Zr2GaN (R3m), (11-20) surface, 8.1 Å film
functional: LDA
mean density of states in a window of roughly ±0.2 eV centred on EF: 0.640 states/eV per atom

hexagonal Y3RhGa3Sn2 (P-62m), (10-10) surface, 12.4 Å thick layer
functional: HSE06
mean density of states in a window of roughly ±0.2 eV centred on EF: 0.336 states/eV per atom

rhombohedral Y2Ga2Se (R-3m), (11-20) surface, 8.2 Å thick layer
functional: WC
mean density of states in a window of roughly ±0.2 eV centred on EF: 0.543 states/eV per atom

TiNbAlN (P-6m2), (11-20) surface, 6.0 Å film
functional: r²SCAN+SOC
mean density of states in a window of roughly ±0.2 eV centred on EF: 0.583 states/eV per atom